DFT results

When the C<sub>Si</sub>-N<sub>i</sub> complex in diamond cubic Si (charge 0, spin 1/2, about C1 symmetry, nucleus: Si with 1 N at 1.79 Å and 3 Si at 2.33 to 2.45 Å, 3.05 Å from the atom with the most spin) is calculated with r²SCAN on HSE06 geometries, the Voronoi spin population of the atom is 0.017 electrons.